Computed values

Calculations on α-N5P3 (No. 15) with r²SCAN with HSE06 band edges yield a p type limit above valence band of 0.10 eV and a n type limit below conduction band of 0.95 eV.
Calculations on B8 BaO with r²SCAN with HSE06 band edges yield a p type limit above valence band of 0.21 eV and a n type limit below conduction band of -0.38 eV.
Calculations on SrZn2Sb2 (P-3m1) with r²SCAN+rVV10 with HSE06 band edges yield a p type limit above valence band of -1.07 eV and a n type limit below conduction band of -0.19 eV.
With r²SCAN+rVV10 with HSE06 band edges, we obtain for defect chalcopyrite Ga2Te4Zn a p type limit above valence band of 0.33 eV and a n type limit below conduction band of 0.56 eV.
Calculations on cesium thulium zinc telluride (CsTmZnTe3) (No. 63) with r²SCAN+rVV10 with HSE06 band edges yield a p type limit above valence band of -0.56 eV and a n type limit below conduction band of 0.41 eV.
With r²SCAN with HSE06 band edges, we obtain for chalcopyrite AgGaSe2 (No. 122) a p type limit above valence band of -0.27 eV and a n type limit below conduction band of 0.27 eV.
Calculations on barium tin sulfide (BaSnS3) (No. 62) with r²SCAN+rVV10 with HSE06 band edges yield a p type limit above valence band of 0.18 eV and a n type limit below conduction band of -0.48 eV.
Calculations on gold niobium telluride (Au3NbTe4) (No. 215) with r²SCAN+rVV10 with HSE06 band edges yield a p type limit above valence band of -0.40 eV and a n type limit below conduction band of 0.79 eV.
Calculations on bismuth vanadium oxide (BiVO4) (No. 60) with r²SCAN with HSE06 band edges (remark: only lower bounds) yield a p type limit above valence band of 1.55 eV and a n type limit below conduction band of 0.41 eV.
With r²SCAN with HSE06 band edges, we obtain for Ba3Sn2 (P43212) a p type limit above valence band of -0.33 eV and a n type limit below conduction band of -0.17 eV.
With r²SCAN+rVV10 with HSE06 band edges, we obtain for SrCaTeSe (R3m) a p type limit above valence band of -0.53 eV and a n type limit below conduction band of -1.21 eV.
With r²SCAN with HSE06 band edges, we obtain for yttrium bismuth oxide (YBiO4) (No. 13) a p type limit above valence band of 1.23 eV and a n type limit below conduction band of -0.18 eV.